compound & symmetry & system & theory & remark & result \\
\hline
gas-phase dissociative ionization e⁻ + Si(NEt2)(OMe)3 → Si(NEt2)(OMe)2 + OCH3⁺ (rearranged) + 2 e⁻ & - & - & PBE0-D3(BJ)//ωB97X-D3(BJ) & not checked against measurements & thermodynamic threshold energy at 0 K 12.32 eV \\
amorphous Ga-Zn oxide (Ga:Zn = 1:5) & - & Zn atom (bonded to 4 O at 1.91 to 2.02 Å) (the 2nd highest in coupling of 3 such), defect-free, quenched sample 1 & HSE06 on r2SCAN geometries & such values missed their lab check; a learned potential made the glass & nuclear quadrupole coupling constant C_Q of ⁶⁷Zn 24.1 MHz \\
Hf$_{3}$Ir$_{5}$B$_{2}$ & P4/mbm, tetragonal & DFT-r2SCAN optimised crystal structure & HSE06 & - & mean Fermi velocity v$_{F}$ 9.49 ×10⁵ m/s \\
Sn-doped monoclinic Hf$_{0.5}$Zr$_{0.5}$O$_{2}$ (P21/c) with 6.25% of cation sites substituted & - & coherent with the (111) plane of the polar phase at 0% biaxial strain, in its own most stable orientation, one SQS supercell (Hf$_{15}$Zr$_{15}$Sn$_{2}$O$_{64}$) & r2SCAN+rVV10 & the monoclinic phase is strongly distorted & average volume per cation 35.26 Å³; average in-plane stress (positive = tensile, negative = compressive) 2.5 GPa \\
Hf$_{5}$Pd$_{9}$P$_{7}$ & Amm2, orthorhombic & r2SCAN-relaxed structure, a < c < b & LAK & - & Sharvin conductance per unit area through the (001) plane 0.148 ×10¹⁵ S/m²; Sharvin conductance per unit area through the (100) plane 0.152 ×10¹⁵ S/m²; Sharvin conductance per unit area through the (010) plane 0.0900 ×10¹⁵ S/m²; Sharvin conductance per unit area through the (110) plane 0.151 ×10¹⁵ S/m²; Sharvin conductance per unit area through the (101) plane 0.166 ×10¹⁵ S/m²; Sharvin conductance per unit area through the (011) plane 0.147 ×10¹⁵ S/m² \\
a free-standing (101) film of 6 cation layers cut from tetragonal (P42/nmc) HfO2 & - & indexed on a 3.6 × 3.6 × 5.2 Å cell, bare, doped with 2 Gd for Hf and 1 O vacancy per 45 Å² cell, dopants in the outermost cation layer & r2SCAN+rVV10 & this method missed its lab check; the doped film is only metastable; the doped film is only metastable with the dopants in the middle & segregation energy (mid-film reference, negative values favorable) -0.781 eV per Gd \\
otherwise clean Si(001)-2×1 & - & reaction H* + H* → H2(g) (recombinative desorption) at facing atoms of two dimer rows (Ge-H and Ge-H), 2.36 nm² cell & r2SCAN+rVV10 & a bare dimer is flat rather than buckled in some state & TS distance between the two H atoms that become bonded 1.05 angstrom; transition-state interatomic distance of the Ge–H bond broken in the reaction, smaller of two values 1.91 angstrom; transition-state interatomic distance of the Ge–H bond broken in the reaction, larger of two values 1.92 angstrom; lower bound on the TS imaginary frequency 1032 cm⁻¹ \\
gas-phase dissociative electron attachment e⁻ + C6H5I → Ph⁻ + I & - & parent molecule: iodobenzene & PBE0-D3(BJ)//ωB97X-D3(BJ) & not checked against measurements & thermodynamic threshold energy at 0 K 1.94 eV \\
one added water molecule (whole or as two hydroxyls) in amorphous In-Ga-Zn oxide (In:Ga:Zn = 3:2:1) & - & at a site beside a void where it rests at charge 0 as two hydroxyls, with O bonded to Ga at 1.85 Å, In at 2.07 Å, and O bonded to Ga at 1.98 Å, In at 2.22 Å, In at 2.53 Å, Fermi level at the conduction band minimum, against water vapour & DD-PBE0 & a learned potential made the glass; not checked against measurements, and a related check on crystals missed; without dispersion; one site in one model & defect formation energy, q = 0 -0.51 eV \\
gaseous tetramethoxotin (Sn(OMe)4) & - & O atom (bonded to C and Sn; one of 4 alike), isolated molecule & HSE06 ΔSCF on r2SCAN+rVV10 geometries & - & vacuum-referenced O 1s core-level binding energy calibrated against one experimental peak 537.40 eV; XPS chemical shift of O 1s vs. O bonded to 2 H in H$_{2}$O(g) -2.50 eV \\
clean (111) facet of Cu & - & reaction Ru(EtCp)2 → C14H17Ru* + H* (by C-H scission; Ru(EtCp)2 = bis(ethylcyclopentadienyl)ruthenium) at a full inhibitor layer of iodoethane (bound by EtI → C2H5* + I*; 2.7 per nm²), supercell area 1.48 nm², p$_{gas}$ = 10 Pa & transition-state theory on optB88-vdW//r2SCAN+rVV10 & not checked against measurements; with estimated vibrations & activation energy of the reaction from the adsorbed state, from the local Arrhenius slope at 250 °C 1.76 eV; log10(k/s⁻¹) from the adsorbed state at 250 °C -3.1; base-10 logarithm of the reverse rate coefficient in s⁻¹ at 250 °C 10.2; lg of the reactive collision probability at the surface at 250 °C -14.0 \\
COOH/C49-TiSi$_{2}$(021) (Si-terminated, a < c < b) & - & - & RPBE//rev-vdW-DF2 & the same calculation in rev-vdW-DF2 missed its lab check & reaction energy to form it from the gases H$_{2}$O, CH$_{4}$ and H$_{2}$ 1.87 eV \\
clean (0001) facet of Ru & - & reaction RuO4 → RuO3* + O* at a full inhibitor layer of methanesulfonic acid (bound by MeSO3H → CH3SO3* + ½ H2; 5.7 per nm²), less one molecule per cell,, supercell area 1.57 nm², p$_{gas}$ = 10 Pa & transition-state theory on optB88-vdW//r2SCAN+rVV10 & not checked against measurements; from a constrained structure, not a true saddle; its electronic state is in doubt; the inhibitors move aside, over an unknown barrier; the product can fall back, so it assumes a further step that takes 1 s; with estimated vibrations & log10(r$_{net}$ / s⁻¹) per site at 150 °C, competing reactions neglected 0.6; log10(r$_{net}$ / s⁻¹) per site at 250 °C, competing reactions neglected 0.6; log10(r$_{net}$ / s⁻¹) per site at 350 °C, competing reactions neglected 0.6 \\
AlH(N(CH3)2)2 adsorbed on Al-terminated RuAl(100) & - & - & detailed balance with unit sticking on r2SCAN+rVV10//rev-vdW-DF2 & the same calculation in rev-vdW-DF2 missed its lab check on binding energies & log10 k$_{des}$ (s⁻¹) at 200 °C -17.4; log10 k$_{des}$ (s⁻¹) at 300 °C -10.9; log10 k$_{des}$ (s⁻¹) at 400 °C -6.4 \\
gaseous TaH2Cl3 & - & name: trichlorodihydridotantalum & r2SCAN-D4//ωB97X-D3(BJ) & not checked against measurements & ionization energy without geometry relaxation 10.25 eV; adiabatic IE with rearrangement upon ionization 8.39 eV; EA_v 1.37 eV; EA (adiabatic) 1.66 eV; VDE of the anion 1.97 eV \\
4H-SiC & P6$_{3}$mc, hexagonal & interstitial Ti diffusion, path: the lowest for long-range travel within one plane, charge +2 & r2SCAN & the supercell may bias an open shell's anisotropy; not checked against measurements & minimum eigenvalue of ΔP$_{ij}$ = P$_{ij}$(saddle) − ⟨P$_{ij}$(ground state)⟩, averaged over orientations, P being the elastic dipole tensor (positive for expansion) -10.4 eV; middle eigenvalue of ΔP = P$_{saddle}$ − ⟨P$_{ground}$ state⟩, with ⟨ ⟩ the average over orientations (positive for lattice expansion) 0.3 eV; largest principal value of the saddle-point elastic dipole tensor relative to the orientationally averaged ground-state dipole tensor (positive for lattice expansion) 23.1 eV \\
clean (110) facet of W & - & reaction [C4H7O]* + Ru(tmm)(CO)3 → [C4H7O]Ru(tmm)(CO)2* + CO (Ru(tmm)(CO)3 = tricarbonyl(trimethylenemethane)ruthenium) at a full inhibitor layer of butanal (bound by butanal → C4H7O* + ½ H2; 4.0 per nm²), less one molecule per cell,, 1.48 nm² of surface per supercell & optB88-vdW//r2SCAN+rVV10 & not checked against measurements; from a constrained structure, not a true saddle & transition-state energy referenced to the reactants at infinite separation -0.10 eV; energy barrier with respect to the adsorbed state 0.91 eV \\
α-quartz SiO$_{2}$ & - & interstitial B diffusion, path: the lowest for long-range travel along one line, charge +3 & PBEsol & a rival form or path lies close; not checked against measurements & migration volume ΔV$_{m}$ = ∂E$_{m}$/∂P -7.1 Å³; biaxial strain sensitivity of the activation energy for migration, (001) plane, tension positive 36 meV/%; lowest (signed) strain coefficient of the migration energy among orientations, under uniaxial tension along [100] 0 meV/%; maximum strain derivative of the migration barrier over orientations, uniaxial stress along [100] (tensile strain positive) 27 meV/% \\
reaction 2 Ir(C2H4)2Cp(g) + 9 AlH3(N(CH3)3)(g) → Ir2Al9(s) + 2 CpH(g) + 9 N(CH3)3(g) + 4 C2H4(g) + 25/2 H2(g) & - & - & rev-vdW-DF2 & this method missed its lab check, putting depositions too far uphill & reaction energy from total electronic energies -5.71 eV; Gibbs reaction energy at 200 °C, all gases at 1 bar each -16.27 eV; Gibbs reaction energy at 300 °C, all gases at 1 bar each -18.33 eV; Gibbs reaction energy at 400 °C, all gases at 1 bar each -20.40 eV \\
H-covered Si(111) with one adatom bound to each topmost Si & - & etch step (*Si)GeH3 + H(g) → *Si• + GeH4(g) (H• breaking the last Ge-Si back bond, from the Ge side), simulation box with 1.15 nm² in-plane area & HSE06-D3(BJ)//r2SCAN+rVV10 with a CCSD(T) cluster correction & not checked against measurements & E$_{ads}$ = E(surface + reactant) − E(surface) − E(reactant) 0.05 eV; overall reaction energy (isolated reactants to isolated products) -0.78 eV; energy change on forming the adsorbed products from the separated reactants -1.00 eV; E$_{des}$ of the gaseous product 0.22 eV \\
hydroxylated α-Al2O3(0001), with 15.3 bridging OH per nm², after adsorbing 2.9 HCl per nm² & - & removal of one surface atom as H2O(g), 1.37 nm² cell & RPBE//r2SCAN+rVV10 & not checked against measurements; an upper bound & minimum removal energy over the sites sampled, any ligands coming from the surface 0.77 eV \\
β-Ga$_{2}$O$_{3}$ (C2/m) containing Hf_Ga defects at 9.5×10²⁰ cm⁻³ (2.5% of all Ga sites) & - & uncharged dopants in a regular array, each next to 6 oxygen atoms, r2SCAN lattice as before doping, SOC ignored & HSE06 on r2SCAN geometries & not checked against measurements & mean energy of the second-lowest Hf d level in the conduction band (above the valence band edge) 7.20 eV; bottom of the second-lowest Hf d level in the conduction band (above the valence band edge) 7.11 eV; top of the second-lowest Hf d level in the conduction band (above the valence band edge) 7.29 eV; filling of the second-lowest Hf d level in the conduction band 0.0 %; share on Hf of the second-lowest Hf d level in the conduction band 49 % \\
adsorbate-free Si$_{0.25}$Ge$_{0.75}$(001)-(2×1) & - & reaction SiH2Cl2(g) → SiHCl2* + H* (dissociative adsorption) at the two atoms of one dimer (bare Si and bare Si), slab model with a 2.51 nm² lateral cell & r2SCAN+rVV10 & one random arrangement of the alloy & TS distance between the two Si atoms that become bonded 2.87 angstrom; transition-state interatomic distance of the H–Si bond made in the reaction 1.67 angstrom; d(Si–H) at the TS (bond cleaved) 1.61 angstrom; lower bound on the TS imaginary frequency 87 cm⁻¹ \\
gaseous SiCl3OH & - & 10 Pa in 100 Pa N$_{2}$ & unimolecular rate theory on PBE0-D3(BJ) & the same calculation in ωB97M-V missed its lab check on main-group rates & log10 k$_{uni}$ (k$_{uni}$ in s⁻¹, summed over all one-step decomposition channels) at 100 °C -23.4; log10 k$_{uni}$ (k$_{uni}$ in s⁻¹, summed over all one-step decomposition channels) at 200 °C -15.1; log10 k$_{uni}$ (k$_{uni}$ in s⁻¹, summed over all one-step decomposition channels) at 300 °C -10.0; log10 k$_{uni}$ (k$_{uni}$ in s⁻¹, summed over all one-step decomposition channels) at 400 °C -6.6; temperature giving a total first-order rate constant of 0.01 s⁻¹ for one-step unimolecular decomposition 610 °C \\